First-principles data

WPdNi4 (space group F-43m), neutral W vacancy, 24-atom cell / r2SCAN meta-GGA / mean outward shift of the defect site's first shell of neighbours: 0.024 Å / largest shift of a host atom: 0.030 Å
NbSiSe (space group No. 129), V_Nb×, periodic cell with 48 atoms / r²SCAN+D3(BJ) / mean outward shift of the defect site's first shell of neighbours: -0.021 Å / largest shift of a host atom: 0.106 Å
Mo₃W₅Ta (space group No. 2), W_Mo× (site 4 of 4), periodic cell with 36 atoms / r2SCAN meta-GGA / mean outward shift of the defect site's first shell of neighbours: 0.003 Å / largest shift of a host atom: 0.007 Å
GaMn₂Cr (space group No. 225), V_Mn×, periodic cell with 32 atoms / DFT (PBEsol) (remark: doubtful) / mean outward shift of the defect site's first shell of neighbours: -0.102 Å / largest shift of a host atom: 0.233 Å
Sc2Ni3Sn2 (space group R3m), neutral Ni vacancy (8-fold site), 28-atom cell / r2SCAN meta-GGA (remark: doubtful: a label or description may not fit the structure that was computed) / mean outward shift of the defect site's first shell of neighbours: -0.034 Å
ZnRhSc₂ (space group No. 225), V_Rh×, periodic cell with 32 atoms / r2SCAN meta-GGA / mean outward shift of the defect site's first shell of neighbours: -0.012 Å / largest shift of a host atom: 0.036 Å
Zn₄Au₅Ge (space group No. 123), Au_Zn× (next to 8 Au, 1 Ge and 5 Zn), periodic cell with 40 atoms / r2SCAN meta-GGA / mean outward shift of the defect site's first shell of neighbours: 0.051 Å / largest shift of a host atom: 0.152 Å
W3MoMn8 (space group P3m1), neutral W-on-Mn antisite (site 4 of 4), 36-atom cell / r2SCAN meta-GGA / mean outward shift of the defect site's first shell of neighbours: 0.083 Å / largest shift of a host atom: 0.103 Å
V₂Nb₃CN₄ (space group No. 156), Vac_N× (site 2 of 4), periodic cell with 40 atoms / r2SCAN meta-GGA / mean outward shift of the defect site's first shell of neighbours: 0.039 Å / largest shift of a host atom: 0.098 Å
Cd₂KCsP₂ (space group No. 164), Cs_K×, periodic cell with 24 atoms / r2SCAN meta-GGA / mean outward shift of the defect site's first shell of neighbours: 0.068 Å / largest shift of a host atom: 0.102 Å
Ta3RuSe8 (space group Cm), neutral Ta vacancy (site 1 of 2), 24-atom cell / r²SCAN+rVV10 / mean outward shift of the defect site's first shell of neighbours: -0.117 Å / largest shift of a host atom: 0.443 Å
Al₃GaAs₂P₂ (space group No. 6), P_Al× (site 3 of 3), periodic cell with 32 atoms / r2SCAN meta-GGA / mean outward shift of the defect site's first shell of neighbours: 0.060 Å / largest shift of a host atom: 0.117 Å
OsLa₆I₁₀ (space group No. 2), V_La× (site 2 of 3), periodic cell with 34 atoms / HSE06 hybrid DFT / mean outward shift of the defect site's first shell of neighbours: 0.141 Å / largest shift of a host atom: 0.386 Å
HfZr4TiN6 (space group Pm), neutral N vacancy (next to 2 Hf, 1 Ti and 3 Zr), 24-atom cell / r2SCAN meta-GGA / mean outward shift of the defect site's first shell of neighbours: 0.040 Å / largest shift of a host atom: 0.097 Å
PtRhY (space group No. 74), Y_Pt×, periodic cell with 36 atoms / r2SCAN meta-GGA / mean outward shift of the defect site's first shell of neighbours: -0.002 Å / largest shift of a host atom: 0.164 Å
SnNiIn (space group No. 216), In_Ni×, periodic cell with 24 atoms / r2SCAN meta-GGA / mean outward shift of the defect site's first shell of neighbours: 0.205 Å / largest shift of a host atom: 0.212 Å
Al₃CuNi₂ (space group No. 11), V_Ni× (site 1 of 2), periodic cell with 24 atoms / r2SCAN meta-GGA / mean outward shift of the defect site's first shell of neighbours: -0.037 Å / largest shift of a host atom: 0.052 Å
Ag₂NiCo₅ (space group No. 8), V_Ag× (next to 2 Ag and 11 Co), periodic cell with 24 atoms / DFT (PBEsol) / mean outward shift of the defect site's first shell of neighbours: -0.045 Å / largest shift of a host atom: 0.122 Å
Cd₂MgTe₃ (space group No. 8), V_Cd× (site 1 of 4), periodic cell with 36 atoms / r2SCAN meta-GGA / mean outward shift of the defect site's first shell of neighbours: -0.173 Å / largest shift of a host atom: 0.282 Å
TaCu2Zn3 (space group P4/mmm), neutral Cu-on-Ta antisite, 24-atom cell / r2SCAN meta-GGA / mean outward shift of the defect site's first shell of neighbours: -0.052 Å / largest shift of a host atom: 0.078 Å
In₈Ag₄Sr (space group No. 12), In_Ag×, periodic cell with 26 atoms / r2SCAN meta-GGA / mean outward shift of the defect site's first shell of neighbours: 0.084 Å / largest shift of a host atom: 0.125 Å
WPt2Cu (space group P4/mmm), neutral Cu-on-Pt antisite, 32-atom cell / r2SCAN meta-GGA / mean outward shift of the defect site's first shell of neighbours: -0.036 Å / largest shift of a host atom: 0.071 Å
GeSH₂ (space group No. 8), S_Ge×, periodic cell with 36 atoms / r²SCAN+rVV10 / mean outward shift of the defect site's first shell of neighbours: 0.042 Å / largest shift of a host atom: 0.249 Å
AlIn₂Sc₅ (space group No. 139), V_In×, periodic cell with 32 atoms / r2SCAN meta-GGA / mean outward shift of the defect site's first shell of neighbours: -0.009 Å / largest shift of a host atom: 0.062 Å
ZnPt₃Ba₂Si₄ (space group No. 115), Zn_Pt× (5-fold site), periodic cell with 30 atoms / r2SCAN meta-GGA / mean outward shift of the defect site's first shell of neighbours: 0.172 Å / largest shift of a host atom: 0.263 Å
Mo₆NbTi (space group No. 38), Ti_Mo× (site 4 of 4), periodic cell with 32 atoms / r2SCAN meta-GGA / mean outward shift of the defect site's first shell of neighbours: 0.026 Å / largest shift of a host atom: 0.033 Å
Ga₄InBP₆ (space group No. 156), Ga_In×, periodic cell with 48 atoms / r2SCAN meta-GGA / mean outward shift of the defect site's first shell of neighbours: -0.130 Å / largest shift of a host atom: 0.185 Å
AgIrZrSc (space group No. 216), V_Ir×, periodic cell with 32 atoms / r2SCAN meta-GGA / mean outward shift of the defect site's first shell of neighbours: 0.003 Å / largest shift of a host atom: 0.021 Å
RhRuZrMg (space group No. 99), Ru_Mg×, periodic cell with 32 atoms / r2SCAN meta-GGA / mean outward shift of the defect site's first shell of neighbours: -0.029 Å / largest shift of a host atom: 0.086 Å
Al₄Ga₃InCa₂ (space group No. 115), Al_Ga× (4-fold site), periodic cell with 40 atoms / r2SCAN meta-GGA / mean outward shift of the defect site's first shell of neighbours: 0.019 Å / largest shift of a host atom: 0.031 Å
HfGeO₄ (space group No. 18), Ge_Hf×, periodic cell with 24 atoms / r2SCAN meta-GGA / mean outward shift of the defect site's first shell of neighbours: -0.117 Å / largest shift of a host atom: 0.160 Å
V₂Ti₄C₃N₃ (space group No. 156), C_N× (site 3 of 3), periodic cell with 48 atoms / r2SCAN meta-GGA / mean outward shift of the defect site's first shell of neighbours: -0.028 Å / largest shift of a host atom: 0.051 Å